Simulation summary

Ga4OSe5 in P3m1 by r²SCAN => E$_{form}$ -0.8 eV/atom
Eu1 Mg1 O8 Si2 Sr2 in P2/c by r²SCAN (remark: the magnetic order is undecided) => net spin moment 0.5 μB/atom
Al1 As4 Cd1 Ga1 Si1 in P222$_{1}$ by r2SCANh => calculated minimum direct band gap 1.23 eV, calculated E$_{g}$ (with SOC) 1.14 eV, calculated density 4.79 g cm⁻³, energy above the convex hull of competing phases 39 meV per atom
CdCN2 in P63/mmc by the Bethe-Salpeter equation (on r2SCAN's bands) => S$_{1}$ exciton binding energy (BSE) 0.434 eV, energy of the first non-dark singlet exciton relative to the lowest singlet 434 meV
B4 Y1 Zr1 in P6/mmm by r²SCAN => calculated density 5.55 g cm⁻³, energy above the convex hull of competing phases -6 meV per atom, cohesive energy (E$_{coh}$) 6.61 eV/atom, electronic density of states at the Fermi level N(E$_{F}$) 0.23 per eV per atom
ScBO3 in R32 by r²SCAN => shear modulus 83 GPa, Young's modulus E 216 GPa
SnC2NH8I2Br in P1 by HSE06 => calculated minimum direct band gap 1.33 eV
Li2CeP2 in P-3m1 by r2SCAN+rVV10 => E$_{form}$ -1.1 eV/atom
Al1 Hf7 N8 in P3m1 by r²SCAN => calculated E$_{g}$ 0.0 eV
Ag1 Cu3 O2 in R-3m by r2SCAN+U => volume per atom 14 Å³ per atom
In1 N1 S3 Zn3 in R3m, temperature: 300, grain: 20 by r2SCAN+rVV10 => κ$_{L}$ along c at room temperature (r2SCAN-BTE) 21.00 W/(m·K)
Bi2 O7 Rh2 in Fd-3m by r²SCAN => E$_{form}$ -1.1 eV/atom
Mg7 Ni1 O8 in R-3m by r2SCAN+U => volume per atom 9 Å³ per atom
Ge4 Mo1 N14 Th4 Ti1 in Cm, (010)-oriented surface by r²SCAN (remark: perhaps lowered by a distortion) => surface energy per unit area 2.3 J/m2
Mg6 O8 Si1 in Fm-3m by r²SCAN => volume per atom 10 Å³ per atom
BeO in F-43m, temperature: 300 by r²SCAN => lattice thermal conductivity along the most conductive direction at room temperature (BTE, r2SCAN) 459.08 W/(m·K), κ$_{L}$ (avg., isotopically pure, 300 K, r2SCAN-BTE) 469.06 W/(m·K), r2SCAN BTE 4ph share of heat-carrying phonon scattering at room temperature 5.2 %, phonon mean free path at 50% cumulative lattice thermal conductivity at room temperature (BTE, r2SCAN) 114.0 nm, lattice contribution to the thermal conductivity along a at room temperature (Boltzmann transport, r2SCAN functional) 459.08 W/(m·K), phonon thermal conductivity along b at room temperature from r²SCAN Boltzmann transport calculations 459.08 W/(m·K); vs experiment: BeO (bromellite, P63mc): thermal conductivity = 370 W/(m K) (in the basal plane)
CaF2-type cobalt disilicide, start: PBEsol by G0W0@PBEsol => τ$_{e}$ at 2 eV (G₀W₀, PBEsol starting point) 17.4 fs, PBEsol+G₀W₀ inelastic mean free path (IMFP) of 2 eV electrons 8.2 nm, hole lifetime at 2 eV (G0W0 on PBEsol) 5.2 fs, hole inelastic mean free path at 2 eV (G0W0 on top of PBEsol) 1.3 nm, PBEsol+G₀W₀ inelastic mean free path (IMFP) of 5 eV electrons 2.9 nm
B6 O12 W1 in R-3, temperature: 300 by r²SCAN => κ$_{L}$ along c at room temperature (r2SCAN-BTE) 3.09 W/(m·K)
Co1 Ge1 Pa1 in Pnma by HSE06 => calculated minimum direct band gap 0.84 eV
TiCl2 in Cmcm by r2SCAN+U+rVV10 => calculated density 3.03 g cm⁻³, energy above the convex hull of competing phases 114 meV per atom; vs experiment: TiCl2 (P-3m1): density = 3.13 g/cm³ (298 K, printed as relative density)
ordered ZnTe$_{0.25}$Se$_{0.75}$ in P-43m by r²SCAN => electronic part of the relative permittivity at the r²SCAN level 6.81
Cd1 Mg2 O8 V2 in P2$_{1}$/c, temperature: 300 by r²SCAN => κ$_{L}$ along c at room temperature (r2SCAN-BTE) 1.54 W/(m·K)
Hg2SbAs2P in P21 by HSE06 => calculated minimum direct band gap 0.75 eV
KCd4P3 in R-3m, (10-11) surface by r2SCAN+rVV10 => surface energy per unit area 0.6 J/m2